DFT results

| crystal | space group | case | method | result |
|---|---|---|---|---|
| Zn₆Te₅S | No. 8 | +2% biaxial strain in the (001) plane | r2SCAN+D3(BJ) | strain energy per atom 6.769 meV/atom; direction-averaged in-plane stress σ_ip (positive for tension) 1.961 GPa |
| HfIn₃N₄ | No. 221 | +1.6% biaxial strain in the (110) plane, other dimensions held | MACE-MPA-0 (machine-learned potential) | strain energy per atom 7.034 meV/atom; direction-averaged in-plane stress σ_ip (positive for tension) 5.213 GPa |
| MgCd₂Be₂Te₅ | No. 119 | +1.12% shear strain between [001] and [110] | GGA-PBEsol | strain energy per atom 0.239 meV/atom; τ 0.238 GPa |
| GaAlN2 | P-4m2 | +1.6% biaxial strain in the (001) plane | DFT-LDA | strain energy per atom 4.169 meV/atom; direction-averaged in-plane stress σ_ip (positive for tension) 4.114 GPa |
| KMg₄Sb₃ | No. 166 | +3% biaxial strain in the (0001) plane, other dimensions held | WC | strain energy per atom 14.59 meV/atom; direction-averaged in-plane stress σ_ip (positive for tension) 2.383 GPa |
| LiSc2NbO6 | R3 | +4.5% biaxial strain in the (0001) plane, other dimensions held | DFT-LDA | strain energy per atom 47.05 meV/atom; direction-averaged in-plane stress σ_ip (positive for tension) 13.90 GPa |
| GaTaO₄ | No. 65 | +3% uniaxial strain along [100], other dimensions held | r²SCAN | strain energy per atom 16.73 meV/atom; σ_uniaxial (tensile > 0) 16.15 GPa |
| ordered CuIn₀.₅Ga₀.₅S₂ | No. 82 | +1.5% uniaxial strain along [110], other dimensions held | PET-OMAD-S (machine-learned potential) | strain energy per atom 1.606 meV/atom; σ_uniaxial (tensile > 0) 1.769 GPa |
| ordered Hf₀.₅Zr₀.₅S₂ | No. 12 | -3% uniaxial strain along [010] | rev-vdW-DF2 | strain energy per atom 8.867 meV/atom; σ_uniaxial (tensile > 0) -4.162 GPa |
| CdBeSSe | Pmn21 | +2.4% biaxial strain in the (001) plane, other dimensions held | SevenNet-0 (machine-learned potential) | strain energy per atom 10.30 meV/atom; direction-averaged in-plane stress σ_ip (positive for tension) 3.094 GPa |
| InAl2P2As | P3m1 | +1.5% biaxial strain in the (10-10) plane | PET-MAD-S 1.6 (machine-learned potential) | strain energy per atom 4.471 meV/atom; direction-averaged in-plane stress σ_ip (positive for tension) 2.038 GPa |
| Cu₂ZnSiS₂Te₂ | No. 5 | -1.5% biaxial strain in the (001) plane | vdW-DF-cx | strain energy per atom 3.100 meV/atom; direction-averaged in-plane stress σ_ip (positive for tension) -1.460 GPa |
| ordered GaP₀.₂As₀.₈ | No. 119 | +1.6% biaxial strain in the (001) plane | PET-MAD-S 1.6 (machine-learned potential) | strain energy per atom 3.770 meV/atom; direction-averaged in-plane stress σ_ip (positive for tension) 1.670 GPa |
| dreyerite (BiVO₄) | - | -1.6% biaxial strain in the (001) plane | MACE-MPA-0 (machine-learned potential) | strain energy per atom 4.303 meV/atom; direction-averaged in-plane stress σ_ip (positive for tension) -3.044 GPa |
| CaYSeS | R3m | +2.4% shear strain between [0001] and [1-100] | MACE-MPA-0 (machine-learned potential) | strain energy per atom 2.440 meV/atom; τ 1.397 GPa |
| ordered Sc₀.₅In₀.₂₅Al₀.₂₅N | No. 166 | -1% uniaxial strain along [0001] | PET-MAD-S 1.6 (machine-learned potential) | strain energy per atom 1.349 meV/atom; σ_uniaxial (tensile > 0) -4.038 GPa |